formula  symmetry  expt.  method  result
rock-salt TiN  Fm-3m  plasma energy 7 eV  DFT-PBEsol  phonon-limited resistivity at 300 K along the best direction 13.86 μΩ cm; ratio of the highest to the lowest resistivity by direction 1.00; phonon-limited resistivity at 77 K by Ziman's formula 0.85 μΩ cm; rise of the phonon-limited resistivity with temperature at 300 K 0.446 % per K; Drude lifetime of the electrons at 300 K 5.6 fs; plasma energy in PBEsol 7.92 eV
LaNiAl4  Cmcm  -  DFT (r2SCAN)  phonon-limited resistivity at 300 K along the best direction 15.80 μΩ cm; ratio of the highest to the lowest resistivity by direction 2.62; phonon-limited resistivity at 77 K by Ziman's formula in r2SCAN 3.43 μΩ cm; rise of the phonon-limited resistivity with temperature at 300 K in r2SCAN 0.373 % per K; Drude lifetime of the electrons at 300 K in r2SCAN 12.1 fs; plasma energy in r2SCAN 4.06 eV
LaPdSb2  P4/nmm  -  DFT (r2SCAN)  phonon-limited resistivity at 300 K along the best direction 75.79 μΩ cm
PdAg2Cd  I4/mmm  -  DFT-PBEsol  phonon-limited resistivity at 300 K along the best direction 2.70 μΩ cm; ratio of the highest to the lowest resistivity by direction 1.05; phonon-limited resistivity at 77 K by Ziman's formula 0.54 μΩ cm; rise of the phonon-limited resistivity with temperature at 300 K 0.35 % per K; Drude lifetime of the electrons at 300 K 27.6 fs; plasma energy in PBEsol 7.97 eV
Pt5SnSi  P4/mmm  -  DFT (r2SCAN)  phonon-limited resistivity at 300 K along the best direction 13.72 μΩ cm; ratio of the highest to the lowest resistivity by direction 1.54; phonon-limited resistivity at 77 K by Ziman's formula in r2SCAN 3.72 μΩ cm; rise of the phonon-limited resistivity with temperature at 300 K in r2SCAN 0.348 % per K; Drude lifetime of the electrons at 300 K in r2SCAN 33.8 fs; plasma energy in r2SCAN 2.84 eV
SrAcPt2Sb2  P-3m1  -  DFT (r2SCAN)  phonon-limited resistivity at 300 K along the best direction 16.61 μΩ cm; ratio of the highest to the lowest resistivity by direction 83.38; phonon-limited resistivity at 77 K by Ziman's formula in r2SCAN 5.18 μΩ cm; rise of the phonon-limited resistivity with temperature at 300 K in r2SCAN 0.345 % per K; Drude lifetime of the electrons at 300 K in r2SCAN 16.0 fs; plasma energy in r2SCAN 3.52 eV
YbZnGaH  P4/nmm  -  DFT-PBEsol  phonon-limited resistivity at 300 K along the best direction 12.56 μΩ cm; ratio of the highest to the lowest resistivity by direction 3.58; phonon-limited resistivity at 77 K by Ziman's formula 2.97 μΩ cm; rise of the phonon-limited resistivity with temperature at 300 K 0.39 % per K; Drude lifetime of the electrons at 300 K 15.8 fs; plasma energy in PBEsol 4.33 eV
LiPd2Al  I4/mmm  -  DFT-PBEsol  phonon-limited resistivity at 300 K along the best direction 2.99 μΩ cm; ratio of the highest to the lowest resistivity by direction 1.64; phonon-limited resistivity at 77 K by Ziman's formula 0.62 μΩ cm; rise of the phonon-limited resistivity with temperature at 300 K 0.38 % per K; Drude lifetime of the electrons at 300 K 24.4 fs; plasma energy in PBEsol 7.05 eV